GGA-PBEsol gives cubic ordered K₀.₅Na₀.₅TaO₃ (space group No. 225) a one-third of the trace of the high-frequency dielectric tensor of 5.407, a static refractive index n(0) averaged over directions of 2.325, a Δn (n_e − n_o) of 0.000 and a lowest zone-centre optic mode frequency (negative when imaginary) of -29.71 cm⁻¹.
r2SCAN meta-GGA predicts that monoclinic ordered NaLaSe₀.₅S₁.₅ (space group No. 8) has a one-third of the trace of the high-frequency dielectric tensor of 4.896 and a static refractive index n(0) averaged over directions of 2.213.
r2SCAN+D4 gives Ca2AlIn3O8 (space group Pm) a one-third of the trace of the high-frequency dielectric tensor of 3.658 and a static refractive index n(0) averaged over directions of 1.913.
EV93 predicts that tetragonal ordered LiIn₀.₅Al₀.₅S₂ (space group No. 82) has a one-third of the trace of the high-frequency dielectric tensor of 4.227, a static refractive index n(0) averaged over directions of 2.056 and a Δn (n_e − n_o) of 0.051.
GGA-PBEsol gives Tl3VSe3S (space group R3m) a one-third of the trace of the high-frequency dielectric tensor of 9.793 and a static refractive index n(0) averaged over directions of 3.129.
GGA-PBEsol gives tetragonal Ga₄Al₂P₃As₃ (space group No. 115) (remark: doubtful) a one-third of the trace of the high-frequency dielectric tensor of 10.85 and a static refractive index n(0) averaged over directions of 3.294.
GGA-PBEsol predicts that rhombohedral SrSb₂SnO₆ (space group No. 146) has a one-third of the trace of the high-frequency dielectric tensor of 4.321, a static refractive index n(0) averaged over directions of 2.079 and a Δn (n_e − n_o) of -0.072.
GGA-PBEsol gives monoclinic IrSbP (space group No. 14) (+1.5% biaxial strain in the (001) plane) (remark: doubtful) a one-third of the trace of the high-frequency dielectric tensor of 20.20 and a static refractive index n(0) averaged over directions of 4.494.
SOGGA gives triclinic KHgBiBr₃Cl₃ (space group No. 1) a one-third of the trace of the high-frequency dielectric tensor of 3.618 and a static refractive index n(0) averaged over directions of 1.902.
GGA-PBEsol predicts that rhombohedral AuSiAs (space group No. 160) (+3% uniaxial strain along [11-20]) (remark: doubtful) has a one-third of the trace of the high-frequency dielectric tensor of 13.20 and a static refractive index n(0) averaged over directions of 3.632.
r2SCAN meta-GGA gives tetragonal Na₂RuO₂Cl₄ (space group No. 139) a one-third of the trace of the high-frequency dielectric tensor of 3.544 and a static refractive index n(0) averaged over directions of 1.883.
GGA-PBEsol gives orthorhombic Mg₄N₂Se (space group No. 63) (remark: doubtful) a one-third of the trace of the high-frequency dielectric tensor of 7.152, a Tr(κ_L)/3 at 300 K of 4.041 W m⁻¹ K⁻¹, a mean phonon thermal conductivity κ_ph at 300 K, excluding phonon-isotope scattering of 4.104 W m⁻¹ K⁻¹ and a static refractive index n(0) averaged over directions of 2.674.
GGA-PBEsol predicts that tetragonal ordered Mg₀.₂Zn₀.₈O (space group No. 119) (remark: doubtful) has a one-third of the trace of the high-frequency dielectric tensor of 4.664 and a static refractive index n(0) averaged over directions of 2.160.
GGA-PBEsol predicts that Ra2ZrTiO6 (space group Fm-3m) has a one-third of the trace of the high-frequency dielectric tensor of 5.794, a static refractive index n(0) averaged over directions of 2.407 and a Δn (n_e − n_o) of 0.000.
r2SCAN meta-GGA gives Cs4AuCuAs2 (space group C2/m) (at 6 GPa) (remark: doubtful) a one-third of the trace of the high-frequency dielectric tensor of 7.709 and a static refractive index n(0) averaged over directions of 2.776.
GGA-PBEsol predicts that hexagonal CsBrF₂ (space group No. 194) has a one-third of the trace of the high-frequency dielectric tensor of 2.200, a static refractive index n(0) averaged over directions of 1.483 and a Δn (n_e − n_o) of 0.178.
GGA-PBEsol predicts that triclinic BaSiTe₃ (space group No. 2) (remark: doubtful) has a one-third of the trace of the high-frequency dielectric tensor of 9.835 and a static refractive index n(0) averaged over directions of 3.136.
r2SCAN meta-GGA gives monoclinic CsK₂TlF₄ (cesium potassium thallium fluoride) (space group No. 8) a one-third of the trace of the high-frequency dielectric tensor of 2.467 and a static refractive index n(0) averaged over directions of 1.571.
EV93 gives rhombohedral CdIn₂SiO₆ (space group No. 146) (+1.5% biaxial strain in the (0001) plane) a one-third of the trace of the high-frequency dielectric tensor of 4.387, a static refractive index n(0) averaged over directions of 2.095 and a Δn (n_e − n_o) of -0.073.
GAM predicts that tetragonal Li₂MgGeSe₄ (space group No. 82) has a one-third of the trace of the high-frequency dielectric tensor of 5.017, a static refractive index n(0) averaged over directions of 2.240 and a Δn (n_e − n_o) of 0.083.
r2SCAN meta-GGA gives monoclinic YCuO₂ (yttrium copper oxide) (space group No. 12) a one-third of the trace of the high-frequency dielectric tensor of 4.633 and a static refractive index n(0) averaged over directions of 2.152.
GGA-PBEsol predicts that CsRb3Pd2Te4 (space group C2) (remark: doubtful) has a one-third of the trace of the high-frequency dielectric tensor of 7.575 and a static refractive index n(0) averaged over directions of 2.752.
r2SCAN+D3(BJ)-ATM predicts that rhombohedral LiSc₂NbO₆ (lithium scandium niobium oxide) (space group No. 146) has a one-third of the trace of the high-frequency dielectric tensor of 4.292, a static refractive index n(0) averaged over directions of 2.072 and a Δn (n_e − n_o) of -0.070.
r2SCAN meta-GGA gives tetragonal HgTl₂ClF (space group No. 119) a one-third of the trace of the high-frequency dielectric tensor of 4.493 and a static refractive index n(0) averaged over directions of 2.120.
GGA-PBEsol gives monoclinic ordered Ag₂AuTa₀.₅Nb₀.₅Se₁.₅S₂.₅ (space group No. 6) a one-third of the trace of the high-frequency dielectric tensor of 6.183 and a static refractive index n(0) averaged over directions of 2.487.
r2SCAN meta-GGA predicts that orthorhombic K₂SnBrI₃ (space group No. 71) (remark: doubtful) has a one-third of the trace of the high-frequency dielectric tensor of 5.083 and a static refractive index n(0) averaged over directions of 2.255.
r2SCAN meta-GGA gives monoclinic ordered In₀.₄Ga₀.₂Al₀.₄N (space group No. 8) a one-third of the trace of the high-frequency dielectric tensor of 5.628 and a static refractive index n(0) averaged over directions of 2.372.
r2SCAN meta-GGA predicts that orthorhombic ordered Mg₀.₄Cd₀.₆O (space group No. 44) (remark: doubtful) has a one-third of the trace of the high-frequency dielectric tensor of 4.345 and a static refractive index n(0) averaged over directions of 2.084.
PBEsol+U gives rhombohedral Sc₂ZnSnO₆ (scandium zinc tin oxide) (space group No. 146) a one-third of the trace of the high-frequency dielectric tensor of 4.621, a static refractive index n(0) averaged over directions of 2.150 and a Δn (n_e − n_o) of -0.055.
r2SCAN+D3(BJ) predicts that orthorhombic Cs₂Ag₂Si₃C (space group No. 25) (remark: doubtful) has a one-third of the trace of the high-frequency dielectric tensor of 4.797 and a static refractive index n(0) averaged over directions of 2.190.
r2SCAN meta-GGA predicts that tetragonal PbNbNO₂ (space group No. 108) has a one-third of the trace of the high-frequency dielectric tensor of 7.155 and a static refractive index n(0) averaged over directions of 2.675.
r2SCAN+D3(BJ) predicts that monoclinic CaCdAl₈O₁₄ (calcium cadmium aluminum oxide) (space group No. 5) (+0.75% uniaxial strain along [010]) has a one-third of the trace of the high-frequency dielectric tensor of 2.778 and a static refractive index n(0) averaged over directions of 1.667.